First-principles data

formula; symmetry; case; method; remark; result
alpha-cristobalite SiO2 (101) surface carrying 4.9 × 10¹⁴ single silanols/cm²; -; "band of the Si-O stretch of OH bonded to Si (mixed with the bend of OH bonded to Si; motion of the slab's own bonds; the lower in wavenumber of 2 such; 2 modes per cell) at the reacting site before the step O-SiMe3* + ZrCp(NMe2)3 → O-Zr(C5H5)(NMe2)2* + SiMe3(NMe2) (earlier: SiMe3(NMe2) binds at O-H and loses NMe2 as HNMe2), cell area 1.6 nm²"; GGA-PBEsol; such values missed their lab check in r2SCAN+rVV10; intensity-weighted centroid of the harmonic frequencies 884 cm⁻¹
polar orthorhombic HfO2; #29; defect pair of a substitutional Si impurity at the Hf site and a substitutional Si impurity at the Hf site (Si_Hf–Si_Hf), charge +1, spin 1/2, about C1 symmetry, nucleus: Hf with 7 O at 2.04 to 2.32 Å, 2.32 Å from the atom with the most spin; DD-PBE0 on HSE06 geometries; "a lower, rearranged state exists; the electron may be partly the host's own"; spin-up minus spin-down electron count in the atom's Voronoi cell -0.006 electrons
reaction Ir(hfac)(CO)2* → Ir(CO)2* + hfac* on Ir(111) precovered with 11.2 Al per nm²; -; 1.61 nm² cell, hfac: hexafluoroacetylacetonate; harmonic transition-state theory on RPBE//rev-vdW-DF2; "the surface itself rearranges; the search may have missed a lower arrangement of the layer; the saddle is mainly another motion than the bond's breaking; may be too fast, as any rise to the separated fragments isn't counted; further bonds break past the saddle"; log10 of the reactive sticking coefficient at 300 °C 0.0